Calculated properties

K2Na3SiP3 in Pnma was studied in r2SCAN+rVV10, where its E(VB) − E(VB−1) equals 0.00 eV.